{"compound": "Ba3O5Si", "space_group": "I4/mcm", "system": "N-for-O substitution, Wyckoff position 16l (0.13, 0.63, 0.34)", "method": "r2SCAN with HSE06 band edges", "E(0/−) - E_VBM [eV]": 1.50, "E_CBM - E(0/−) [eV]": 3.51}